DFT results

Q: What does r²SCAN on r²SCAN+rVV10 geometries give for a surface O atom (bonded to 2 Hf, and to Ti of the adsorbate; 0.6 Å below the adsorbate-free surface's top heavy atom) beside intact adsorbed TiCl4 on HfO₂(1̄11) (monoclinic, hydroxylated, 2.3 terminal OH nm⁻² + 2.3 bridging OH nm⁻²) (adsorbate coverage of 0.76 per nm²) (remark: a bond of the surface opens)?
A: The Bader charge on O in the ground state is -1.15 e and the Bader charge on O in the core-hole state, including the charge of the hole is -0.74 e.

Q: What does r2SCAN give for a pair made of an As dopant on a Si site and the O self-interstitial (As_Si–Oᵢ) in α-quartz silica (#154) (q = -1)?
A: The Bader charge of one O atom 3.0 Å from the defect center is -1.61 e, the Bader charge of one O atom 3.1 Å from the defect center is -1.60 e, the Bader charge of one O atom 3.2 Å from the defect center is -1.60 e, the Bader charge of one O atom 3.3 Å from the defect center is -1.61 e, the Bader charge of one O atom 3.4 Å from the defect center is -1.62 e and the average net Bader charge of 2 silicon atoms at a distance of 3.9 Å from the defect centre is 3.22 e.

Q: What does r²SCAN on r²SCAN+rVV10 geometries give for a surface O atom (bonded to 2 Al, and to Si of the adsorbate; 0.2 Å above the adsorbate-free surface's top heavy atom) beside intact adsorbed trisilylamine on bare α-Al2O3(0001) (coverage 0.73 per nm²) (remark: at best metastable, as a reacted form is lower)?
A: The Bader charge on O in the ground state is -1.67 e and the Bader charge on O in the core-hole state, including the charge of the hole is -0.97 e.

Q: What does r2SCAN give for an O atom (bonded to 1 Ti at 1.78 Å and 1 Hf at 1.96 Å with an angle of 127°; 1.6 Å into the monoclinic HfO2(010) from the electrode's outer plane) in a stack of metal-insulator-metal stack of monoclinic (010) HfO₂ with (001) TiN electrodes and an additional oxygen dose of 7.5 × 10¹⁴ atoms/cm² (remark: one small model of the interface)?
A: The Bader charge on O in the ground state is -1.16 e and the number of electrons gained by the core-ionized atom in bands within ~1 eV of EF is -0.01.

Q: What does r2SCAN give for a C interstitial (Cᵢ) in monoclinic zirconia (#14) (q = +4)?
A: The Bader charge on a single O atom at 2.9 Å from the defect centre, the higher of 2 distinct values there is -1.28 e, the Bader charge of one O atom 3.1 Å from the defect center is -1.35 e, the average net Bader charge of 2 oxygen atoms at a distance of 3.2 Å from the defect centre is -1.31 e, the average net Bader charge of 2 oxygen atoms at a distance of 3.3 Å from the defect centre is -1.35 e, the Bader charge of one O atom 3.8 Å from the defect center is -1.33 e and the Bader charge of one O atom 4.4 Å from the defect center is -1.32 e.

Q: What does r2SCAN give for Si on Zn's site next to a vacancy of Zn in wurtzite ZnO (P63mc) (charge 0, atom: O with 3 Zn at 1.88 to 1.89 Å, 2.1 Å from the defect)?
A: The ground-state Bader charge of O is -1.24 e and the change in O Bader charge relative to the perfect crystal is 0.03 e.

Task: estimate the r2SCAN result for a H interstitial (Hᵢ) in monoclinic IGZO (#10) (Ga and Zn ordered in rows, charge +1, atom: O with 1 H at 0.97 Å, 1 Ga at 1.94 Å and 2 Zn at 2.08 to 2.09 Å, 1.0 Å from the defect).
Answer: ground-state Bader charge of O -1.31 e and change in O Bader charge relative to the perfect crystal -0.01 e

Task: estimate the r2SCAN result for an O atom (bonded to 2 Si at 1.62 to 1.64 Å with an angle of 130°; 4.7 Å into the amorphous SiO2 from the electrode's outer plane) in a stack of amorphous SiO₂ layer between (110)-oriented tungsten electrodes with an additional 1.8 oxygen atoms per square nanometre (remark: one small model of the interface; the stack has a lower, rebuilt form).
Answer: Bader charge on O in the ground state -1.68 e and number of electrons gained by the core-ionized atom in bands within ~1 eV of EF 0.00